DFT results

Crystal, System, Functional, Remark, Solution energy (taking up rutile GeO2 and giving off monoclinic ZrO2) [eV per Ge], Change on doping in the vacuum-level step (face near the dopants minus far face) [eV]
"m-ZrO₂ (001) slab in vacuum (P21/c, 6 cation layers)", "2×1 cell, bare, doped with 1 Ge for Zr per 54 Å² cell, dopants in the second cation layer", PBEsol on r2SCAN+rVV10 geometries, not checked against measurements, 0.313, 0.12